Calculated properties

According to DFT (r2SCAN), Cd substituting for Mg (12-fold site) in Mg6ZnIn2 in P-62m (1 in 18) has a substitutional energy of 0.1 eV.